DFT results

We ran r²SCAN on YAlCO(11-20) surface (space group #166) (6.9 Å thick layer) and found that its surface energy is 1.82 J/m².